Calculated properties

HSE06 hybrid DFT gives O vacancy decorated with 2 F atoms near the amorphous SiO₂/amorphous InGaZnO₄ interface (1.3 Å into the amorphous InGaZnO4 from interface 1) (remark: one site in one model; a lower structure may be missing; not checked against measurements) a DFT reaction energy of passivation against F₂ molecules, E_F at mid-gap in amorphous InGaZnO₄ (negative values exothermic) of -4.66 eV and a passivation reaction energy using 2 HF as the source and giving off H₂ (negative for exothermic), with E_F at mid-gap of amorphous InGaZnO₄ of 1.15 eV.
HISS gives a trivalent silicon center (three Si-Si back bonds) plus added fluorine near the (001) Si/SiO₂ boundary (0.8 Å into the Si from interface 2) (remark: one site in one model; the site was built around H, so may be tight; a lower structure may be missing; not checked against measurements) a ΔE_pass (molecular F₂ reference, E_F at Si midgap, negative if exothermic) of -5.02 eV and an energy of passivation by HF with elimination of 1/2 H₂ (E_F midway between the Si VBM and CBM, negative if exothermic) of -1.97 eV.
HISS predicts that O vacancy decorated with 2 F atoms near the amorphous Al₂O₃/amorphous InGaZnO₄ interface (6.6 Å into the amorphous InGaZnO4 from interface 2) (remark: one site in one model; a lower structure may be missing; not checked against measurements) has a DFT reaction energy of passivation against F₂ molecules, E_F at mid-gap in amorphous InGaZnO₄ (negative values exothermic) of -5.31 eV and a passivation reaction energy using 2 HF as the source and giving off H₂ (negative for exothermic), with E_F at mid-gap of amorphous InGaZnO₄ of 0.77 eV.
HSE06 hybrid DFT gives O vacancy with added F near the amorphous HfO₂/amorphous In₃GaZn₂O₈ interface (2.9 Å into the amorphous In3GaZn2O8 from interface 1) (remark: one site in one model; includes a wider rearrangement of the stack; a lower structure may be missing; not checked against measurements) a DFT reaction energy of passivation against F₂ molecules, E_F at mid-gap in amorphous In₃GaZn₂O₈ (negative values exothermic) of -2.80 eV and an energy change on passivation from HF, evolving 1/2 H₂, with the Fermi level at midgap of amorphous In₃GaZn₂O₈ (exothermic < 0) of 0.10 eV.
HISS predicts that an O vacancy with added 2 F near the interface of amorphous Al2O3 on amorphous In3GaZn2O8 (0.4 Å into the amorphous Al2O3 from interface 2) (remark: one site in one model; a nearby site is lower; a lower state of another sort isn't counted; includes a wider rearrangement of the stack; a lower structure may be missing; not checked against measurements) has a DFT reaction energy of passivation against F₂ molecules, E_F at mid-gap in amorphous In₃GaZn₂O₈ (negative values exothermic) of -6.19 eV and a passivation reaction energy using 2 HF as the source and giving off H₂ (negative for exothermic), with E_F at mid-gap of amorphous In₃GaZn₂O₈ of -0.11 eV.
HSE06 hybrid DFT gives O vacancy with added F near the amorphous HfO₂/amorphous InGaZn₄O₇ interface (0.1 Å into the amorphous InGaZn4O7 from interface 2) (remark: one site in one model; a lower structure may be missing; not checked against measurements) a DFT reaction energy of passivation against F₂ molecules, E_F at mid-gap in amorphous InGaZn₄O₇ (negative values exothermic) of -3.06 eV and an energy change on passivation from HF, evolving 1/2 H₂, with the Fermi level at midgap of amorphous InGaZn₄O₇ (exothermic < 0) of -0.16 eV.